First-principles data

| Compound | Symmetry | Theory | Calculated minimum direct band gap [eV] | Calculated band gap including spin-orbit coupling [eV] |
|---|---|---|---|---|
| C14H14Cl2N4Zn | P21 | hybrid DFT (HSE06) | 5.29 | 5.27 |